{"compound": "MgCu2SiTe4", "space_group": "I-42m, no. 121", "system": "face: (1 0 1)", "method": "r2SCAN+rVV10, with faces that a learned potential relaxed and DFT didn't", "energy of formation of a 5 nm nanocrystal based on surface slabs optimised with an ML potential instead of DFT [eV per atom]": -0.204}